Calculations on the magnesium cadmium zinc oxide MgCdZn2O4 (P3m1) (+0.75% biaxial strain in the (0001) plane) with DFT-PBE yield a cell volume per atom of 13.5 Å³ per atom.

With rev-vdW-DF2, we obtain for Sn3SSe2 (Immm) a cell volume per atom of 27.4 Å³ per atom.